Simulation summary

BaMg3Te4 (Pm-3m)
functional: WC
remark: doubtful: it includes the strain energy of another functional's geometry
excess enthalpy over a mechanical mixture of Fm-3m BaTe and Fm-3m MgTe: 216.7 meV/atom

Ba3MgTe4 (Pm-3m)
functional: WC
remark: doubtful: the cell and its end members may not have kept one structure
excess enthalpy over a mechanical mixture of Fm-3m BaTe and Fm-3m MgTe: 135.1 meV/atom

BaMgTe<sub>2</sub> (barium magnesium telluride) (P4/mmm, #123)
functional: DFT-PBEsol
remark: doubtful: the cell and its end members may not have kept one structure
excess enthalpy over a mechanical mixture of Fm-3m BaTe and Fm-3m MgTe: 230.8 meV/atom